DFT results

Task: estimate the HSE06+D3 result for CSe [Pnma] (1 GPa) (remark: doubtful: two programs disagree under rev-vdW-DF2).
Answer: theoretical minimum vertical band gap 3.597 eV

Q: What does PBEsol give for Ag3P11 [Cm]?
A: The theoretical minimum vertical band gap is 1.122 eV.

Q: What does B3LYP give for C2H4P4 [Cc]?
A: The theoretical minimum vertical band gap is 2.447 eV.

Q: What does HSE06 give for Pb2HfSnO6 [P4/mmm]?
A: The theoretical minimum vertical band gap is 3.653 eV and the optical transition energy (median) is 7.424 eV.

Q: What does DD-RSH-CAM give for Cu2CdHfSe4 [I-42m] (+1% uniaxial strain along [001], other dimensions held)?
A: The theoretical minimum vertical band gap is 2.453 eV.

Task: estimate the EV93 result for HfSn4Se10 [P-3m1] (-1.5% axial strain in the [1-100] direction).
Answer: theoretical minimum vertical band gap 1.300 eV

Q: What does LAK give for SrMoSe4 [I41/amd]?
A: The theoretical minimum vertical band gap is 0.861 eV.

Q: What does BLYP give for Ga3AlPAs3 [P3m1]?
A: The theoretical minimum vertical band gap is 0.195 eV.